First-principles data

HSE06 on r²SCAN geometries run on a-InGaZnO4 at a low density of 5.24 g/cm³, Zn atom (bonded to 4 O; 2.54 Å from the defect) at interstitial H (charge -1; as a hydroxyl; nearest metals Zn at 2.4 Å, Zn at 2.5 Å, Zn at 2.6 Å, In at 3.1 Å and Ga at 3.3 Å) (remark: such values missed their lab check; a learned potential made the glass; metals trap two of the electrons, and in HSE06 such forms are almost never as stable as charge +1; includes a lasting rearrangement of the glass) finished: C_Q(⁶⁷Zn) = 31.0 MHz